First-principles data

1. tetragonal ordered Mg0.5Zn0.5Te (P-4m2, #115): LDA calculated band gap 1.5 eV
2. RhAl (R-3m): PBE mean atomic volume 14 Å^3/atom
3. tetragonal MgHg2Te3 (I-4m2, #119): PET-OMAD-S (machine-learned potential) bulk modulus K 36 GPa
4. cubic zirconium(III) nitride: PBEsol ν (Hill average) 0.254, polycrystalline longitudinal sound velocity 8.075 km/s, polycrystalline transverse sound velocity 4.638 km/s, elastic-constant Debye temperature T_D 673.4 K; vs experiment: Poisson's ratio = 0.25, Debye temperature = 515 K (B1, calorimetric, computed per mole of metal atoms, not per mole of all atoms, low-temperature specific heat)